First-principles data

We ran B3LYP-D4/C-PCM on the transition state in the aqueous cleavage of the Ge-Si bond of GeH(SiH3)(OH)-SiH3 (a cluster model of SiGe) by HF2⁻ with NH4⁺ (3 further explicit waters, etchant at 1 mol/L, its parts already together, direct path with no adduct; at this point: Ge-F forms, Ge-Si breaks and 2 H transfers) and found that its Ge-Si distance (bond to the leaving group) is 3.480 Å, its magnitude of the imaginary frequency is 670 cm-1, its Ge-F distance (forming bond) is 1.848 Å and its angle between the forming bond and the bond to the leaving group is 165 degrees.
We ran B3LYP-D4/C-PCM on the first intermediate in the aqueous cleavage of the Ge-Si bond of GeH(OH)2-SiH3 (a cluster model of SiGe) by NH2O⁻ (3 further explicit waters, etchant at 1 mol/L, associative path; at this point: adduct) and found that its Ge-Si distance (bond to the leaving group) is 2.404 Å.
When the second intermediate in the aqueous oxidation of the Ge-Si bond of Ge(SiH3)(OH)F-SiH3 (a cluster model of SiGe) by HO2⁻ (3 further explicit waters, etchant at 1 mol/L, multistep oxidation; at this point: with the bond broken and nothing in its place) is calculated with B3LYP-D4/C-PCM, the Ge-Si distance (bond to the leaving group) is 5.424 Å.
When the intermediate in the aqueous cleavage of the Ge-Si bond of GeH2-Si on an edge of a ten-atom cage cut from silicon and capped with H, as on a (100) face, with Si elsewhere (a cluster model of SiGe) by OH⁻ (3 further explicit waters, etchant at 1 mol/L, direct path with no adduct; at this point: with the bond broken and a new group on the center) is calculated with B3LYP-D4/C-PCM, the Ge-Si distance (bond to the leaving group) is 3.051 Å, the Ge-O distance (new bond) is 1.930 Å and the angle between the new bond and the bond to the leaving group is 171 degrees.